Relaxed structures from a DFT study of Ti at the coincidence interface of Mo(110) with Ti(0001)

They can include metastable forms and reference structures, such as a clean host or a free molecule. Learned potentials proposed many of the starting structures, and made any amorphous part.

A periodic cell (Mo89Ti57), relaxed in r2SCAN with the first 29 atoms held:
146
Lattice="0 7.7175 0 -13.6428 0 0 -0.4604 0.2847 22.5876" pbc="T T T"
Ti -8.291 3.054 19.287
Ti -9.329 5.986 19.28
Ti -10.351 1.197 19.369
Ti -13.25 1.734 19.386
Ti -2.464 1.994 19.376
Ti -5.329 2.305 19.384
Ti -11.328 4.028 19.397
Ti -0.557 4.403 19.378
Ti -3.414 4.654 19.372
Ti -6.286 5.035 19.383
Ti -12.299 6.763 19.404
Ti -1.513 7.059 19.379
Ti -4.371 7.33 19.373
Ti -7.268 7.846 19.357
Mo -0.627 0.633 21.62
Mo -8.83 0.688 21.631
Mo -3.367 0.73 21.611
Mo -9.736 3.237 21.642
Mo -1.538 3.235 21.611
Mo -4.283 3.332 21.618
Mo -13.357 5.752 21.632
Mo -2.453 5.841 21.608
Mo -7.922 5.859 21.638
Mo -5.194 5.923 21.632
Mo -11.559 0.61 21.684
Mo -6.092 0.772 21.662
Mo -12.452 3.169 21.651
Mo -7.003 3.317 21.664
Mo -10.648 5.784 21.671
Mo -1.997 1.696 1.233
Mo -2.908 4.276 1.232
Mo -0.178 4.253 1.24
Mo -1.088 6.832 1.238
Mo -3.817 6.852 1.239
Mo -12.912 1.678 1.25
Mo -10.166 1.669 1.282
Mo -7.457 1.711 1.296
Mo -4.725 1.712 1.252
Mo -11.083 4.24 1.27
Mo -8.36 4.269 1.303
Mo -5.64 4.291 1.258
Mo -11.999 6.818 1.261
Mo -9.261 6.824 1.3
Mo -6.55 6.864 1.276
Mo -11.099 0.406 3.487
Mo -8.354 0.41 3.49
Mo -5.62 0.414 3.489
Mo -2.901 0.418 3.482
Mo -0.182 0.403 3.474
Mo -12.005 2.973 3.478
Mo -9.273 2.985 3.493
Mo -6.527 2.983 3.492
Mo -3.81 2.994 3.478
Mo -1.092 2.981 3.472
Mo -12.919 5.543 3.481
Mo -10.187 5.555 3.493
Mo -7.441 5.555 3.491
Mo -4.713 5.563 3.483
Mo -1.999 5.559 3.474
Mo -12.925 1.704 5.715
Mo -10.18 1.693 5.702
Mo -7.444 1.706 5.717
Mo -4.713 1.701 5.723
Mo -2 1.69 5.708
Mo -11.1 4.277 5.706
Mo -8.353 4.269 5.711
Mo -5.626 4.285 5.718
Mo -2.896 4.266 5.729
Mo -0.18 4.275 5.702
Mo -12.007 6.847 5.703
Mo -9.266 6.843 5.708
Mo -3.81 6.845 5.72
Mo -1.091 6.839 5.714
Mo -6.535 6.85 5.722
Mo -11.088 0.402 7.902
Mo -8.373 0.446 7.921
Mo -5.629 0.423 7.949
Mo -0.162 0.383 7.939
Mo -11.976 2.966 7.912
Mo -9.291 3.007 7.904
Mo -6.529 3.008 7.939
Mo -12.91 5.535 7.933
Mo -10.184 5.571 7.897
Mo -7.459 5.582 7.932
Mo -2.892 0.413 7.966
Mo -3.826 2.993 7.961
Ti -1.078 2.973 7.954
Mo -4.719 5.574 7.963
Mo -1.998 5.562 7.961
Mo -12.934 1.645 10.11
Mo -7.444 1.786 10.105
Mo -8.353 4.33 10.108
Mo -11.999 6.818 10.133
Mo -9.265 6.88 10.139
Mo -6.551 6.935 10.14
Mo -10.172 1.716 10.161
Mo -4.73 1.748 10.169
Mo -1.994 1.65 10.18
Mo -13.81 4.196 10.151
Mo -11.087 4.267 10.153
Mo -2.896 4.251 10.172
Mo -5.645 4.351 10.162
Mo -1.078 6.774 10.166
Mo -3.823 6.862 10.178
Ti -2.891 0.381 12.411
Ti -5.749 0.643 12.408
Ti -8.646 1.139 12.412
Ti -11.712 2.171 12.438
Ti -0.978 2.742 12.42
Ti -3.842 3.034 12.421
Ti -6.701 3.327 12.392
Ti -12.708 5.017 12.404
Ti -1.941 5.429 12.422
Ti -4.798 5.69 12.415
Ti -7.669 6.047 12.393
Ti -13.658 7.755 12.409
Ti -9.657 4.045 12.492
Ti -10.679 6.956 12.515
Ti -7.331 0.231 14.702
Ti -10.331 1.056 14.728
Ti -13.246 1.577 14.746
Ti -2.475 2.004 14.736
Ti -5.371 2.438 14.716
Ti -8.283 3.041 14.717
Ti -11.353 3.824 14.727
Ti -0.555 4.306 14.737
Ti -3.441 4.705 14.742
Ti -6.358 5.18 14.702
Ti -9.295 5.913 14.739
Ti -12.318 6.564 14.745
Ti -1.514 7.023 14.732
Ti -4.403 7.423 14.73
Ti -5.754 0.775 17.044
Ti -6.682 3.5 17.044
Ti -2.878 0.357 17.052
Ti -8.652 1.275 17.065
Ti -11.669 2.107 17.085
Ti -0.949 2.652 17.06
Ti -3.843 3.054 17.059
Ti -9.687 4.117 17.052
Ti -12.63 4.884 17.088
Ti -1.91 5.374 17.052
Ti -4.8 5.768 17.052
Ti -7.636 6.234 17.057
Ti -10.709 7.004 17.068
Ti -13.623 7.632 17.079

A periodic cell (Mo89Ti57), relaxed in r2SCAN with the first 29 atoms held:
146
Lattice="0 7.7175 0 -13.6428 0 0 -0.4604 0.2847 22.5876" pbc="T T T"
Ti -8.291 3.054 19.287
Ti -9.329 5.986 19.28
Ti -10.351 1.197 19.369
Ti -13.25 1.734 19.386
Ti -2.464 1.994 19.376
Ti -5.329 2.305 19.384
Ti -11.328 4.028 19.397
Ti -0.557 4.403 19.378
Ti -3.414 4.654 19.372
Ti -6.286 5.035 19.383
Ti -12.299 6.763 19.404
Ti -1.513 7.059 19.379
Ti -4.371 7.33 19.373
Ti -7.268 7.846 19.357
Mo -0.627 0.633 21.62
Mo -8.83 0.688 21.631
Mo -3.367 0.73 21.611
Mo -9.736 3.237 21.642
Mo -1.538 3.235 21.611
Mo -4.283 3.332 21.618
Mo -13.357 5.752 21.632
Mo -2.453 5.841 21.608
Mo -7.922 5.859 21.638
Mo -5.194 5.923 21.632
Mo -11.559 0.61 21.684
Mo -6.092 0.772 21.662
Mo -12.452 3.169 21.651
Mo -7.003 3.317 21.664
Mo -10.648 5.784 21.671
Mo -4.726 1.71 1.249
Mo -1.997 1.695 1.232
Mo -2.908 4.275 1.231
Mo -0.177 4.251 1.242
Mo -1.088 6.831 1.236
Mo -3.814 6.851 1.242
Mo -12.912 1.677 1.252
Mo -10.168 1.668 1.285
Mo -7.456 1.71 1.295
Mo -11.08 4.238 1.267
Mo -8.36 4.267 1.303
Mo -5.638 4.29 1.258
Mo -11.999 6.816 1.262
Mo -9.26 6.822 1.299
Mo -6.55 6.862 1.276
Mo -11.096 0.402 3.485
Mo -8.356 0.408 3.491
Mo -5.619 0.41 3.488
Mo -2.903 0.416 3.476
Mo -0.183 0.402 3.473
Mo -12.008 2.97 3.485
Mo -9.272 2.982 3.493
Mo -6.528 2.981 3.49
Mo -3.806 2.99 3.479
Mo -1.093 2.981 3.474
Mo -12.914 5.542 3.475
Mo -10.188 5.552 3.491
Mo -7.438 5.55 3.49
Mo -4.714 5.56 3.484
Mo -1.994 5.557 3.48
Mo -12.915 1.702 5.698
Mo -10.183 1.698 5.706
Mo -7.441 1.696 5.716
Mo -4.714 1.705 5.717
Mo -1.989 1.688 5.726
Mo -11.093 4.271 5.703
Mo -8.352 4.269 5.709
Mo -5.623 4.275 5.723
Mo -2.903 4.266 5.719
Mo -0.183 4.265 5.711
Mo -12.014 6.845 5.713
Mo -9.263 6.833 5.701
Mo -3.804 6.839 5.722
Mo -1.093 6.829 5.706
Mo -6.534 6.851 5.722
Mo -11.069 0.396 7.897
Mo -8.382 0.437 7.918
Mo -5.615 0.426 7.948
Ti -0.166 0.389 7.943
Mo -11.999 2.959 7.916
Mo -9.279 3.008 7.902
Mo -6.54 2.999 7.936
Mo -12.89 5.517 7.931
Mo -10.183 5.557 7.898
Mo -7.455 5.586 7.931
Mo -2.916 0.407 7.961
Mo -3.807 2.99 7.965
Mo -1.086 2.979 7.954
Mo -1.98 5.546 7.964
Mo -4.719 5.561 7.957
Mo -12.909 1.63 10.129
Mo -7.441 1.776 10.101
Mo -13.811 4.183 10.149
Mo -8.351 4.325 10.112
Mo -12.018 6.811 10.118
Mo -9.261 6.873 10.143
Mo -6.548 6.934 10.133
Mo -1.982 1.643 10.167
Mo -10.175 1.708 10.153
Mo -4.731 1.748 10.171
Mo -11.081 4.264 10.157
Mo -5.642 4.345 10.154
Mo -2.907 4.255 10.178
Mo -1.077 6.764 10.172
Mo -3.817 6.859 10.175
Ti -2.894 0.379 12.421
Ti -5.754 0.646 12.406
Ti -8.653 1.162 12.412
Ti -11.726 2.207 12.431
Ti -0.984 2.747 12.419
Ti -3.843 3.033 12.412
Ti -6.702 3.332 12.388
Ti -12.701 5.026 12.412
Ti -1.942 5.434 12.413
Ti -4.8 5.693 12.412
Ti -7.674 6.061 12.391
Ti -13.666 7.762 12.413
Ti -9.665 4.07 12.5
Ti -10.698 6.995 12.498
Ti -7.333 0.246 14.701
Ti -10.34 1.066 14.724
Ti -13.248 1.585 14.743
Ti -2.477 2.01 14.739
Ti -5.373 2.446 14.712
Ti -8.288 3.055 14.716
Ti -11.358 3.832 14.734
Ti -0.558 4.314 14.736
Ti -3.443 4.711 14.736
Ti -6.365 5.189 14.698
Ti -9.308 5.935 14.735
Ti -12.317 6.573 14.747
Ti -1.517 7.025 14.733
Ti -4.41 7.429 14.732
Ti -5.756 0.78 17.045
Ti -6.683 3.504 17.043
Ti -2.881 0.359 17.054
Ti -8.655 1.282 17.064
Ti -11.669 2.111 17.085
Ti -0.949 2.657 17.06
Ti -3.844 3.06 17.057
Ti -9.687 4.127 17.051
Ti -12.635 4.891 17.09
Ti -1.913 5.375 17.051
Ti -4.802 5.772 17.051
Ti -7.638 6.24 17.054
Ti -10.71 7.01 17.069
Ti -13.625 7.639 17.078

A periodic cell (Mo89Ti57), relaxed in r2SCAN with the first 29 atoms held:
146
Lattice="0 7.7175 0 -13.6428 0 0 -0.4604 0.2847 22.5876" pbc="T T T"
Ti -8.291 3.054 19.287
Ti -9.329 5.986 19.28
Ti -10.351 1.197 19.369
Ti -13.25 1.734 19.386
Ti -2.464 1.994 19.376
Ti -5.329 2.305 19.384
Ti -11.328 4.028 19.397
Ti -0.557 4.403 19.378
Ti -3.414 4.654 19.372
Ti -6.286 5.035 19.383
Ti -12.299 6.763 19.404
Ti -1.513 7.059 19.379
Ti -4.371 7.33 19.373
Ti -7.268 7.846 19.357
Mo -0.627 0.633 21.62
Mo -8.83 0.688 21.631
Mo -3.367 0.73 21.611
Mo -9.736 3.237 21.642
Mo -1.538 3.235 21.611
Mo -4.283 3.332 21.618
Mo -13.357 5.752 21.632
Mo -2.453 5.841 21.608
Mo -7.922 5.859 21.638
Mo -5.194 5.923 21.632
Mo -11.559 0.61 21.684
Mo -6.092 0.772 21.662
Mo -12.452 3.169 21.651
Mo -7.003 3.317 21.664
Mo -10.648 5.784 21.671
Mo -1.999 1.693 1.234
Mo -0.178 4.25 1.239
Mo -2.906 4.274 1.231
Mo -3.815 6.85 1.24
Mo -1.087 6.83 1.234
Mo -12.912 1.676 1.25
Mo -10.169 1.665 1.282
Mo -7.458 1.709 1.296
Mo -4.726 1.709 1.251
Mo -11.082 4.236 1.268
Mo -8.361 4.265 1.302
Mo -5.639 4.288 1.262
Mo -12.001 6.815 1.262
Mo -9.26 6.82 1.302
Mo -6.55 6.86 1.277
Mo -11.097 0.403 3.487
Mo -8.357 0.408 3.489
Mo -5.62 0.406 3.485
Mo -2.901 0.406 3.476
Mo -0.185 0.398 3.476
Mo -12.008 2.971 3.478
Mo -9.271 2.983 3.492
Mo -6.53 2.978 3.49
Mo -3.811 2.981 3.485
Mo -1.092 2.974 3.476
Mo -12.915 5.54 3.475
Mo -1.999 5.549 3.475
Mo -10.188 5.553 3.492
Mo -7.438 5.552 3.497
Mo -4.712 5.553 3.481
Mo -12.919 1.688 5.713
Mo -10.186 1.694 5.702
Mo -7.438 1.69 5.718
Mo -4.71 1.703 5.711
Mo -1.996 1.692 5.72
Mo -11.099 4.263 5.709
Mo -8.358 4.261 5.704
Mo -5.624 4.273 5.719
Mo -2.898 4.265 5.719
Mo -0.183 4.262 5.716
Mo -12.012 6.84 5.71
Mo -9.266 6.829 5.705
Mo -6.538 6.836 5.708
Mo -3.811 6.843 5.729
Mo -1.088 6.827 5.713
Mo -11.074 0.39 7.901
Mo -8.388 0.43 7.913
Ti -5.631 0.42 7.947
Mo -0.182 0.387 7.946
Mo -11.991 2.95 7.92
Mo -9.277 2.995 7.902
Mo -6.548 3.011 7.931
Mo -12.899 5.531 7.937
Mo -10.18 5.544 7.895
Mo -7.449 5.578 7.928
Mo -2.882 0.403 7.962
Mo -3.817 2.983 7.963
Mo -1.081 2.973 7.954
Mo -1.99 5.54 7.966
Mo -4.711 5.552 7.957
Mo -12.912 1.617 10.114
Mo -7.421 1.759 10.096
Mo -13.806 4.184 10.148
Mo -11.08 4.245 10.148
Mo -8.35 4.307 10.117
Mo -11.997 6.794 10.121
Mo -9.261 6.857 10.143
Mo -6.547 6.922 10.142
Mo -10.174 1.693 10.16
Mo -1.989 1.656 10.174
Mo -4.724 1.752 10.173
Mo -5.639 4.345 10.155
Mo -2.898 4.263 10.179
Mo -1.072 6.769 10.172
Mo -3.826 6.874 10.17
Ti -2.884 0.385 12.42
Ti -5.746 0.655 12.407
Ti -8.652 1.185 12.409
Ti -11.719 2.223 12.438
Ti -0.98 2.76 12.413
Ti -3.839 3.042 12.408
Ti -6.701 3.345 12.391
Ti -12.702 5.045 12.409
Ti -1.938 5.441 12.416
Ti -4.792 5.698 12.416
Ti -7.668 6.077 12.385
Ti -13.66 7.78 12.404
Ti -9.666 4.094 12.501
Ti -10.689 7.014 12.508
Ti -7.334 0.258 14.698
Ti -10.335 1.081 14.729
Ti -13.247 1.59 14.742
Ti -2.474 2.017 14.736
Ti -5.369 2.456 14.711
Ti -8.286 3.066 14.717
Ti -11.356 3.846 14.733
Ti -0.552 4.316 14.736
Ti -3.441 4.716 14.737
Ti -6.361 5.202 14.699
Ti -9.3 5.943 14.738
Ti -12.316 6.582 14.745
Ti -1.509 7.032 14.731
Ti -4.406 7.435 14.732
Ti -5.755 0.783 17.044
Ti -6.681 3.51 17.043
Ti -2.878 0.365 17.053
Ti -8.652 1.286 17.065
Ti -11.67 2.118 17.087
Ti -0.949 2.66 17.06
Ti -3.842 3.062 17.057
Ti -9.685 4.13 17.052
Ti -12.633 4.897 17.091
Ti -1.911 5.38 17.05
Ti -4.799 5.775 17.052
Ti -7.636 6.246 17.053
Ti -10.709 7.015 17.069
Ti -13.623 7.643 17.079

A periodic cell (Mo89Ti57), relaxed in r2SCAN with the first 29 atoms held:
146
Lattice="0 7.7175 0 -13.6428 0 0 -0.4604 0.2847 22.5876" pbc="T T T"
Ti -8.291 3.054 19.287
Ti -9.329 5.986 19.28
Ti -10.351 1.197 19.369
Ti -13.25 1.734 19.386
Ti -2.464 1.994 19.376
Ti -5.329 2.305 19.384
Ti -11.328 4.028 19.397
Ti -0.557 4.403 19.378
Ti -3.414 4.654 19.372
Ti -6.286 5.035 19.383
Ti -12.299 6.763 19.404
Ti -1.513 7.059 19.379
Ti -4.371 7.33 19.373
Ti -7.268 7.846 19.357
Mo -0.627 0.633 21.62
Mo -8.83 0.688 21.631
Mo -3.367 0.73 21.611
Mo -9.736 3.237 21.642
Mo -1.538 3.235 21.611
Mo -4.283 3.332 21.618
Mo -13.357 5.752 21.632
Mo -2.453 5.841 21.608
Mo -7.922 5.859 21.638
Mo -5.194 5.923 21.632
Mo -11.559 0.61 21.684
Mo -6.092 0.772 21.662
Mo -12.452 3.169 21.651
Mo -7.003 3.317 21.664
Mo -10.648 5.784 21.671
Mo -1.996 1.695 1.232
Mo -2.909 4.275 1.234
Mo -0.178 4.252 1.239
Mo -1.089 6.831 1.234
Mo -3.815 6.852 1.239
Mo -12.914 1.677 1.25
Mo -10.166 1.668 1.285
Mo -7.457 1.71 1.297
Mo -4.726 1.711 1.251
Mo -11.084 4.238 1.267
Mo -8.361 4.268 1.304
Mo -5.639 4.29 1.26
Mo -12 6.817 1.262
Mo -9.262 6.821 1.299
Mo -6.551 6.863 1.28
Mo -11.099 0.407 3.487
Mo -8.354 0.413 3.497
Mo -5.619 0.408 3.487
Mo -2.905 0.41 3.477
Mo -0.184 0.402 3.474
Mo -12.006 2.974 3.479
Mo -9.275 2.986 3.491
Mo -6.529 2.98 3.49
Mo -3.808 2.985 3.479
Mo -1.094 2.978 3.475
Mo -12.919 5.545 3.475
Mo -10.186 5.557 3.492
Mo -7.442 5.554 3.492
Mo -4.718 5.555 3.489
Mo -1.998 5.553 3.477
Mo -12.922 1.699 5.712
Mo -10.183 1.692 5.706
Mo -7.447 1.693 5.703
Mo -4.72 1.706 5.73
Mo -1.995 1.689 5.716
Mo -11.103 4.275 5.702
Mo -8.349 4.265 5.715
Mo -5.621 4.283 5.713
Mo -2.904 4.272 5.722
Mo -0.184 4.263 5.716
Mo -12.013 6.841 5.709
Mo -9.273 6.837 5.703
Mo -6.535 6.849 5.718
Mo -3.805 6.845 5.721
Mo -1.091 6.837 5.719
Mo -11.085 0.391 7.9
Mo -8.366 0.44 7.918
Mo -0.171 0.398 7.944
Mo -11.982 2.962 7.917
Mo -9.296 3.001 7.899
Ti -6.545 3.005 7.936
Mo -12.903 5.529 7.937
Mo -10.181 5.559 7.898
Mo -7.467 5.598 7.927
Mo -5.623 0.417 7.95
Mo -2.902 0.407 7.968
Mo -3.793 2.99 7.961
Mo -1.095 2.971 7.954
Mo -4.729 5.568 7.961
Mo -1.99 5.555 7.962
Mo -12.914 1.628 10.113
Mo -7.445 1.775 10.118
Mo -13.81 4.186 10.143
Mo -8.332 4.315 10.105
Mo -12 6.801 10.126
Mo -9.266 6.865 10.144
Mo -6.547 6.937 10.14
Mo -10.172 1.705 10.154
Mo -1.989 1.657 10.178
Mo -4.739 1.763 10.163
Mo -11.085 4.257 10.156
Mo -2.903 4.265 10.178
Mo -5.639 4.356 10.163
Mo -1.074 6.777 10.165
Mo -3.814 6.871 10.178
Ti -2.888 0.386 12.414
Ti -5.742 0.649 12.411
Ti -8.64 1.152 12.404
Ti -11.712 2.196 12.44
Ti -0.973 2.755 12.416
Ti -3.832 3.039 12.419
Ti -6.691 3.335 12.392
Ti -12.701 5.03 12.413
Ti -1.936 5.437 12.417
Ti -4.793 5.699 12.41
Ti -7.669 6.06 12.392
Ti -13.66 7.773 12.406
Ti -9.65 4.057 12.487
Ti -10.683 6.978 12.509
Ti -7.329 0.243 14.701
Ti -10.329 1.065 14.725
Ti -13.243 1.586 14.745
Ti -2.469 2.009 14.736
Ti -5.367 2.445 14.716
Ti -8.282 3.052 14.715
Ti -11.35 3.836 14.729
Ti -0.553 4.311 14.738
Ti -3.439 4.712 14.739
Ti -6.356 5.19 14.699
Ti -9.296 5.922 14.737
Ti -12.317 6.576 14.744
Ti -1.509 7.027 14.732
Ti -4.401 7.428 14.731
Ti -5.753 0.778 17.046
Ti -6.681 3.504 17.043
Ti -2.877 0.361 17.053
Ti -8.65 1.282 17.064
Ti -11.668 2.111 17.085
Ti -0.947 2.657 17.061
Ti -3.84 3.06 17.058
Ti -9.683 4.122 17.052
Ti -12.631 4.89 17.09
Ti -1.91 5.377 17.052
Ti -4.799 5.771 17.052
Ti -7.635 6.239 17.056
Ti -10.706 7.008 17.067
Ti -13.622 7.638 17.079

A periodic cell (Mo89Ti57), relaxed in r2SCAN with the first 29 atoms held:
146
Lattice="0 7.7175 0 -13.6428 0 0 -0.4604 0.2847 22.5876" pbc="T T T"
Ti -8.291 3.054 19.287
Ti -9.329 5.986 19.28
Ti -10.351 1.197 19.369
Ti -13.25 1.734 19.386
Ti -2.464 1.994 19.376
Ti -5.329 2.305 19.384
Ti -11.328 4.028 19.397
Ti -0.557 4.403 19.378
Ti -3.414 4.654 19.372
Ti -6.286 5.035 19.383
Ti -12.299 6.763 19.404
Ti -1.513 7.059 19.379
Ti -4.371 7.33 19.373
Ti -7.268 7.846 19.357
Mo -0.627 0.633 21.62
Mo -8.83 0.688 21.631
Mo -3.367 0.73 21.611
Mo -9.736 3.237 21.642
Mo -1.538 3.235 21.611
Mo -4.283 3.332 21.618
Mo -13.357 5.752 21.632
Mo -2.453 5.841 21.608
Mo -7.922 5.859 21.638
Mo -5.194 5.923 21.632
Mo -11.559 0.61 21.684
Mo -6.092 0.772 21.662
Mo -12.452 3.169 21.651
Mo -7.003 3.317 21.664
Mo -10.648 5.784 21.671
Mo -12.911 1.679 1.249
Mo -4.728 1.712 1.249
Mo -1.998 1.696 1.235
Mo -2.907 4.277 1.234
Mo -0.178 4.253 1.239
Mo -1.088 6.833 1.235
Mo -3.816 6.854 1.24
Mo -10.167 1.67 1.283
Mo -7.456 1.712 1.296
Mo -11.081 4.24 1.267
Mo -8.36 4.269 1.303
Mo -5.638 4.291 1.261
Mo -12.001 6.819 1.264
Mo -9.261 6.825 1.3
Mo -6.551 6.864 1.276
Mo -11.098 0.407 3.488
Mo -8.357 0.413 3.49
Mo -5.619 0.415 3.488
Mo -2.906 0.418 3.476
Mo -0.187 0.402 3.48
Mo -12.008 2.975 3.479
Mo -9.271 2.986 3.491
Mo -6.529 2.985 3.493
Mo -3.807 2.995 3.484
Mo -1.091 2.98 3.474
Mo -12.915 5.544 3.474
Mo -10.188 5.557 3.492
Mo -7.439 5.556 3.493
Mo -4.716 5.565 3.482
Mo -1.997 5.558 3.473
Mo -12.917 1.703 5.705
Mo -10.182 1.701 5.709
Mo -7.444 1.703 5.716
Mo -4.717 1.706 5.721
Mo -1.997 1.697 5.716
Mo -11.097 4.271 5.702
Mo -8.354 4.276 5.712
Mo -5.623 4.279 5.723
Mo -2.905 4.267 5.71
Mo -0.189 4.275 5.72
Mo -9.266 6.84 5.709
Mo -3.802 6.843 5.73
Mo -1.087 6.847 5.705
Mo -12.013 6.851 5.705
Mo -6.536 6.858 5.716
Mo -11.086 0.411 7.899
Mo -8.375 0.44 7.921
Mo -0.181 0.397 7.943
Mo -11.993 2.966 7.917
Mo -9.282 3.014 7.904
Mo -6.541 3.002 7.938
Mo -1.074 2.964 7.949
Mo -12.885 5.538 7.931
Mo -10.194 5.566 7.896
Mo -7.447 5.589 7.933
Mo -5.628 0.434 7.954
Mo -2.909 0.425 7.963
Mo -3.801 2.997 7.965
Mo -4.737 5.575 7.957
Ti -1.988 5.553 7.964
Mo -12.915 1.643 10.118
Mo -7.446 1.787 10.11
Mo -13.829 4.206 10.137
Mo -8.35 4.338 10.105
Mo -12.003 6.817 10.13
Mo -9.265 6.879 10.135
Mo -6.553 6.942 10.146
Mo -10.175 1.721 10.155
Mo -1.992 1.659 10.173
Mo -4.734 1.75 10.17
Mo -11.084 4.272 10.16
Mo -5.641 4.35 10.157
Mo -2.906 4.257 10.185
Mo -1.074 6.782 10.17
Mo -3.809 6.858 10.171
Ti -2.892 0.382 12.42
Ti -5.749 0.644 12.409
Ti -8.643 1.129 12.411
Ti -0.972 2.74 12.418
Ti -3.839 3.04 12.408
Ti -6.696 3.328 12.391
Ti -12.692 5.006 12.415
Ti -1.935 5.428 12.423
Ti -4.798 5.693 12.421
Ti -7.666 6.05 12.394
Ti -13.669 7.759 12.394
Ti -11.705 2.163 12.451
Ti -9.645 4.03 12.485
Ti -10.685 6.958 12.513
Ti -7.329 0.232 14.703
Ti -10.324 1.051 14.731
Ti -13.248 1.575 14.743
Ti -2.474 2.009 14.736
Ti -5.365 2.439 14.714
Ti -8.282 3.037 14.714
Ti -11.347 3.827 14.729
Ti -0.552 4.303 14.74
Ti -3.441 4.706 14.739
Ti -6.359 5.181 14.703
Ti -9.293 5.909 14.736
Ti -12.321 6.568 14.743
Ti -1.511 7.024 14.73
Ti -4.404 7.422 14.735
Ti -5.753 0.776 17.045
Ti -6.682 3.5 17.043
Ti -2.877 0.359 17.053
Ti -8.65 1.277 17.067
Ti -11.67 2.108 17.085
Ti -0.948 2.652 17.061
Ti -3.841 3.056 17.057
Ti -9.682 4.116 17.051
Ti -12.63 4.887 17.09
Ti -1.91 5.374 17.051
Ti -4.799 5.768 17.054
Ti -7.636 6.236 17.057
Ti -10.708 7.001 17.067
Ti -13.621 7.633 17.078

A periodic cell (Mo89Ti57), relaxed in r2SCAN with the first 29 atoms held:
146
Lattice="0 7.7175 0 -13.6428 0 0 -0.4604 0.2847 22.5876" pbc="T T T"
Ti -8.291 3.054 19.287
Ti -9.329 5.986 19.28
Ti -10.351 1.197 19.369
Ti -13.25 1.734 19.386
Ti -2.464 1.994 19.376
Ti -5.329 2.305 19.384
Ti -11.328 4.028 19.397
Ti -0.557 4.403 19.378
Ti -3.414 4.654 19.372
Ti -6.286 5.035 19.383
Ti -12.299 6.763 19.404
Ti -1.513 7.059 19.379
Ti -4.371 7.33 19.373
Ti -7.268 7.846 19.357
Mo -0.627 0.633 21.62
Mo -8.83 0.688 21.631
Mo -3.367 0.73 21.611
Mo -9.736 3.237 21.642
Mo -1.538 3.235 21.611
Mo -4.283 3.332 21.618
Mo -13.357 5.752 21.632
Mo -2.453 5.841 21.608
Mo -7.922 5.859 21.638
Mo -5.194 5.923 21.632
Mo -11.559 0.61 21.684
Mo -6.092 0.772 21.662
Mo -12.452 3.169 21.651
Mo -7.003 3.317 21.664
Mo -10.648 5.784 21.671
Mo -1.996 1.693 1.231
Mo -0.177 4.25 1.238
Mo -2.906 4.273 1.233
Mo -3.815 6.849 1.241
Mo -1.089 6.829 1.236
Mo -12.913 1.675 1.251
Mo -10.167 1.665 1.283
Mo -7.458 1.707 1.294
Mo -4.726 1.708 1.254
Mo -11.082 4.235 1.268
Mo -8.359 4.265 1.305
Mo -5.639 4.287 1.26
Mo -12 6.815 1.262
Mo -9.263 6.819 1.299
Mo -6.55 6.86 1.276
Mo -11.099 0.402 3.486
Mo -8.354 0.407 3.491
Mo -5.622 0.407 3.487
Mo -2.904 0.405 3.482
Mo -0.183 0.396 3.477
Mo -12.005 2.968 3.479
Mo -9.273 2.981 3.494
Mo -6.526 2.979 3.495
Mo -3.805 2.982 3.478
Mo -1.093 2.973 3.475
Mo -12.917 5.538 3.477
Mo -7.441 5.55 3.489
Mo -1.995 5.547 3.474
Mo -10.186 5.551 3.492
Mo -4.714 5.554 3.48
Mo -12.919 1.691 5.712
Mo -10.183 1.687 5.709
Mo -7.446 1.691 5.71
Mo -4.712 1.696 5.719
Mo -1.991 1.687 5.718
Mo -11.1 4.267 5.711
Mo -8.351 4.257 5.706
Mo -5.627 4.264 5.71
Mo -2.905 4.267 5.729
Mo -0.181 4.255 5.71
Mo -12.01 6.833 5.711
Mo -9.269 6.836 5.701
Mo -6.529 6.838 5.726
Mo -3.802 6.843 5.711
Mo -1.09 6.832 5.718
Mo -11.083 0.383 7.904
Mo -8.37 0.431 7.918
Mo -5.635 0.431 7.943
Mo -0.17 0.393 7.946
Mo -11.988 2.957 7.921
Mo -9.278 2.985 7.899
Mo -6.53 2.998 7.935
Mo -12.91 5.525 7.939
Mo -10.169 5.548 7.896
Mo -7.474 5.575 7.926
Mo -2.908 0.4 7.966
Mo -3.799 2.971 7.96
Mo -1.082 2.962 7.959
Mo -1.972 5.539 7.961
Ti -4.72 5.56 7.958
Mo -12.909 1.617 10.121
Mo -7.439 1.761 10.105
Mo -11.081 4.247 10.145
Mo -8.345 4.307 10.116
Mo -11.999 6.786 10.119
Mo -6.529 6.915 10.127
Mo -10.169 1.691 10.156
Mo -4.726 1.746 10.166
Mo -1.985 1.656 10.176
Mo -13.805 4.178 10.157
Mo -5.64 4.336 10.159
Mo -2.912 4.268 10.174
Mo -1.075 6.771 10.168
Mo -9.262 6.855 10.151
Mo -3.812 6.866 10.183
Ti -2.893 0.386 12.41
Ti -5.753 0.658 12.409
Ti -8.658 1.196 12.424
Ti -11.723 2.235 12.436
Ti -0.982 2.762 12.417
Ti -3.837 3.039 12.417
Ti -6.7 3.35 12.38
Ti -12.703 5.049 12.411
Ti -1.934 5.439 12.425
Ti -4.796 5.7 12.416
Ti -7.677 6.088 12.396
Ti -13.667 7.782 12.404
Ti -9.666 4.107 12.502
Ti -10.701 7.029 12.506
Ti -7.333 0.262 14.703
Ti -10.341 1.087 14.729
Ti -13.245 1.593 14.743
Ti -2.476 2.015 14.735
Ti -5.374 2.459 14.712
Ti -8.287 3.075 14.717
Ti -11.358 3.849 14.736
Ti -0.553 4.318 14.739
Ti -3.443 4.718 14.739
Ti -6.364 5.205 14.697
Ti -9.308 5.952 14.74
Ti -12.321 6.585 14.744
Ti -1.513 7.036 14.733
Ti -4.406 7.44 14.728
Ti -5.754 0.785 17.045
Ti -6.682 3.511 17.041
Ti -2.88 0.366 17.053
Ti -8.653 1.29 17.065
Ti -11.673 2.121 17.087
Ti -0.95 2.662 17.059
Ti -3.843 3.064 17.058
Ti -9.686 4.133 17.052
Ti -12.635 4.899 17.092
Ti -1.913 5.383 17.052
Ti -4.802 5.777 17.052
Ti -7.638 6.246 17.055
Ti -10.711 7.019 17.07
Ti -13.626 7.645 17.079
